First-principles data

Within binary-encounter-Bethe (BEB) theory on Hartree-Fock orbitals with an ωB97M-V threshold, gaseous BCl2(Me-amd) (name: dichloro(N,N'-dimethylacetamidinato)borane) (remark: not checked against measurements) is found to have an electron-impact TICS at 10 eV of 0.192 Å², an electron-impact TICS at 12 eV of 0.766 Å², an electron-impact TICS at 15 eV of 2.77 Å², an electron-impact TICS at 20 eV of 7.12 Å², an electron-impact TICS at 30 eV of 14.0 Å² and an electron-impact TICS at 50 eV of 19.9 Å².
Within DFT-r2SCAN, an O atom (bonded to 1 Ga and 3 Zn; 3.24 Å from the defect) at an O vacancy (charge 0; the missing O was bonded to 1 Ga and 3 Zn; nearest metals Zn at 1.4 Å, Zn at 1.6 Å, Zn at 2.0 Å, Ga at 2.5 Å and Zn at 2.9 Å) in amorphous In-Ga-Zn oxide (In:Ga:Zn = 1:3:6) (remark: such values missed their lab check; a learned potential made the glass) is found to have a ¹⁷O C_Q of -4.94 MHz and a η (EFG) of 0.47.
Within r2SCAN on rescaled PBEsol geometries, a free-standing 0.71 nm thick (100) film of CoAl (space group Pm-3m) (5 atomic layers, both faces Al-terminated) (remark: not checked against measurements) is found to have an excess energy with respect to bulk at 0 K with metallic aluminum as the reference for surplus atoms of 0.259 eV/atom and an E_excess/A_nominal at 0 K (surplus atoms vs. metallic Al) of 1.30 J m-2.
A lanthanum dopant on a gallium site in ZnInGaO4 (indium gallium zinc oxide) (space group R3m) (each chemical potential set to the energy per atom of the pure element) was studied in r2SCAN with HSE06 band edges (remark: not converged with the cell's size; not checked against measurements), where its formation energy (EF = Eg/2) equals -1.83 eV and its equilibrium charge state for a mid-gap Fermi level equals 0.00 e.
Within optB88-vdW//r2SCAN+rVV10, a full inhibitor layer of pyrrole (bound by pyrrole → C4H4N* + ½ H2) on Mo(110) (clean surface) (inhibitor coverage 4.6 nm⁻² (molecules), 1.54 nm² cell) (remark: r2SCAN+rVV10 missed its lab check on layers' densities and losses; the full layer is unfavourable at 200 °C and 100 Pa) is found to have an average reaction energy per molecule of -1.36 eV and a ΔE_rxn for re-adsorbing the most weakly bound molecule of -0.24 eV.
An O atom (bonded to 1 In and 3 Zn; 3.60 Å from the defect) at interstitial H (charge -1; as H on metal; nearest metals Zn at 1.6 Å, In at 2.1 Å, In at 2.3 Å, Zn at 2.6 Å and Zn at 3.1 Å) in a-InZnO (In:Zn = 1:1) was studied in LAK on r2SCAN geometries (remark: such values missed their lab check; a learned potential made the glass; usually not the lowest form at this charge; includes a lasting rearrangement of the glass), where its ¹⁷O C_Q equals -2.34 MHz.
Within r2SCAN+rVV10 on rescaled rev-vdW-DF2 geometries, I_W in the outermost atomic layer of W(110) (I does not stay on-site when relaxed) (remark: the same calculation in rev-vdW-DF2 missed its lab check on pure metals) is found to have an E_f(I_W) vs. HI(g) − 0.5 H2(g) and solid W of -1.26 eV and an energy of the impurity at this site relative to the same kind of site 4.4 Å deep (negative means more stable here) of -6.46 eV.
Within r2SCAN with HSE06 band edges, a phosphorus interstitial defect in HfSiO4 (hafnium silicate) (space group I41/amd) (at the chemical-potential limit giving the lowest formation energy, Δμ(P) = 0 eV (elemental reference)) (remark: a lower state may be missing; an unsure finite-size correction; not checked against measurements) is found to have a defect formation energy ΔHD,q (q = +5, EF = EV) of -9.35 eV, a defect formation energy ΔHD,q (q = +4, EF = EV) of -6.17 eV, a defect formation energy ΔHD,q (q = +3, EF = EV) of -4.19 eV, a defect formation energy ΔHD,q (q = -5, EF = EV) of 36.13 eV and a formation energy (EF = Eg/2) of 6.68 eV.
Trichloro(cyclopentadienyl)hafnium adsorbed on Cu(111) (clean surface) (surface cell area 0.88 nm²) was studied in r2SCAN+rVV10, where its d(Hf_ads–Cu_surf), shortest equals 2.65 Å, its d(Cl_ads–Cu_surf), shortest equals 2.46 Å, its Δd_max(Hf–Cl)/d0 upon adsorption equals 10 % and its total Bader charge of the adsorbed molecule equals -0.16 e.
Within RPBE ΔSCF on r2SCAN+rVV10 geometries, a C atom (in C3H5O; bonded to 3 H and C) of reacted EtCOOH (split into C3H5O (on Ir and O) and OH (on Ir)) on Ir(111)-(2×2) with 0.25 ML of O in fcc sites (adsorption density 0.98 nm⁻²) (remark: not checked against measurements; other products may be lower; the hole is probably overscreened in this small cell) is found to have a ΔEB(C 1s) relative to C bonded to 3 H and C in C2H5COOH(g), after adding the adsorbate-free surface's work function Φ of -0.79 eV.
an Al monomer at a B step, the kind with triangular microfacets, on Al(111) was studied in RPBE (remark: the same calculation in r2SCAN+rVV10 missed its lab check on metal adatoms), where its adsorption energy at the step foot, relative to the free atom (negative = bound) equals -2.921 eV.
Within RPBE-D3//r2SCAN+rVV10, H2S adsorbed on the hydroxylated α-Al2O3 (0001) surface (15.3 bridging OH nm⁻²) (coverage 0.73 × 10¹⁴ cm⁻², molecular state) (remark: not checked against measurements) is found to have an adsorption energy, defined as E(adsorbate/surface) − E(surface) − E(free adsorbate) of -0.47 eV.
Within HSE06-D3(BJ)//r2SCAN+rVV10, the reaction SiMe3(NMe2) → SiMe3* + NMe2* (opening one of the surface's Si-O bonds; SiMe3(NMe2) = (dimethylamino)trimethylsilane) on (101) surface of α-cristobalite SiO2 with 4.9 Si–H bonds per nm² (surface cell area 1.63 nm²) (remark: r2SCAN+rVV10 missed its lab check on barriers) is found to have a barrier height measured from the adsorbed state of 1.82 eV and an ETS relative to the separated reactants of 1.30 eV.
Within PBE0-D3(BJ)//ωB97X-D3(BJ), the loss of O⁻ from OsOCl2 on gas-phase electron attachment to leave neutral OsCl2 (remark: not checked against measurements) is found to have a thermochemical threshold at 0 K of 4.25 eV.
Within a collision-limit estimate on r2SCAN-D4//PBE0-D3(BJ), the gas-phase reaction InCl(OiPr)2 → In(OiPr)2 + Cl (remark: not checked against measurements) is found to have an upper limit of log10 k∞ (k∞ in s⁻¹) at 200 °C of -22.9, an upper limit of log10 k∞ (k∞ in s⁻¹) at 300 °C of -16.0 and an upper limit of log10 k∞ (k∞ in s⁻¹) at 400 °C of -11.1.
the reaction RuCl(CO)(g) + e⁻ → Ru(CO)⁺(g) + Cl(g) + 2e⁻ was studied in PBE0-D3(BJ)//ωB97X-D3(BJ) (remark: not checked against measurements; a ground state's spin is unsure), where its thermochemical threshold at 0 K equals 11.18 eV.
tetragonal (P42/nmc) HfO2 with Nd on 6.25% of the cation sites and compensating vacancies on 1.56% of the O sites (stress-free, one quasi-random Hf30Nd2O63 cell) was studied in r2SCAN+rVV10 (remark: the tetragonal cell is distorted, and is tetragonal only on average), where its crystal density equals 10.292 g/cm3 and its effective frequency of the polar lattice vibrations equals 216 cm^-1.
Within PBE0-D3(BJ)//ωB97X-D3(BJ), the reaction GaH2F(g) + e⁻ → GaH2⁺(g) + F(g) + 2e⁻ (remark: not checked against measurements) is found to have a thermochemical threshold at 0 K of 12.56 eV.
Within DFT-r2SCAN, a gallium dopant on a hafnium site in ordered Hf0.5Zr0.5O2 (space group Pc) (M_tot = 0 μ_B at q = -1, M_tot = 1 μ_B at q = -2) (remark: one charge is never the lowest (negative U); one charge would lose its carrier to a band; the host also self-traps holes; such values missed their lab check) is found to have a PL FWHM (0 K, hole capture, initial charge -2) of 0.49 eV.
Within HSE06 on r2SCAN geometries, an O atom (bonded to 3 In and 1 Ga; 3.23 Å from the defect) at an O vacancy (charge 0; the missing O was bonded to 3 In; nearest metals In at 1.8 Å, In at 1.8 Å, In at 3.0 Å, In at 3.2 Å and In at 3.5 Å) in amorphous InGaZnO_x (In/Ga/Zn molar ratio 10/1/1) (remark: such values missed their lab check; a learned potential made the glass) is found to have a ¹⁷O C_Q of -2.44 MHz.
A Zn atom (bonded to 4 O; 3.53 Å from the defect) at an O vacancy holding two H (charge 0; as two H on metals; the missing O was bonded to 2 Ga and 1 Zn; nearest metals Ga at 1.7 Å, Zn at 1.9 Å, Ga at 2.9 Å, Zn at 3.4 Å and Zn at 3.6 Å) in a-GaZnO (Ga:Zn = 1:5) was studied in DFT-r2SCAN (remark: such values missed their lab check; a learned potential made the glass; includes a lasting rearrangement of the glass), where its ⁶⁷Zn quadrupole coupling constant (C_Q) equals -29.2 MHz and its η (EFG) equals 0.51.
Within transition-state theory on HSE06-D3(BJ)//r2SCAN+rVV10, the reaction O-H* + HfCp2Me2 → O-Hf(C5H5)2Me* + CH4 (HfCp2Me2 = bis(cyclopentadienyl)dimethylhafnium) at a full inhibitor layer of (dimethylamino)trimethylsilane (bound by SiMe3(NMe2) + H* → SiC3H9* + C2H7N; 2.5 per nm²) on amorphous HfO2 with 6.7 OH per nm² (1.19 nm² cell, gas at 10 Pa) (remark: not checked against measurements; one patch of a glass that a learned potential made; with estimated vibrations) is found to have a lg(r_net / s⁻¹) per site, competing pathways excluded, T = 150 °C of -19.0, a lg(r_net / s⁻¹) per site, competing pathways excluded, T = 250 °C of -15.9 and a lg(r_net / s⁻¹) per site, competing pathways excluded, T = 350 °C of -13.7.
Within r2SCAN+rVV10, a Br atom (bonded to Ti of the surface) of reacted HBr (split into Br (on Ti) and H (on Si and Ti)) on clean C54 TiSi2(001) surface (adsorption density 0.64 nm⁻²) (remark: the thin slab distorts; the surface is metastable, as it has a lower form; other products may be lower) is found to have a Br–Ti bond length to the surface of 2.43 Å and a z coordinate relative to the highest non-hydrogen atom of the slab without adsorbate of 2.5 Å.
gaseous ZrCl4(NHMe2) (name: tetrachloro(dimethylamine)zirconium) was studied in ωB97X-D3(BJ), where its largest Cl–Zr–N bond angle equals 179 degrees.